DFT results

r²SCAN run on m-hafnia, Cu–Sc defect pair (Cu_i–Sc_Hf), charge 0 (remark: such values missed their lab check, which had only other elements) finished: initial-state Hf 4f core-level shift ΔE_B with respect to the perfect crystal for the atom at 3.0 Å from the defect centre = 0.03 eV, mean initial-state Hf 4f binding energy shift of 2 atoms at 3.4 Å from the defect centre, relative to the pristine crystal = 0.06 eV, initial-state Hf 4f core-level shift ΔE_B with respect to the perfect crystal for the atom at 3.7 Å from the defect centre = 0.08 eV, initial-state Hf 4f core-level shift ΔE_B with respect to the perfect crystal for the atom at 3.9 Å from the defect centre = -0.09 eV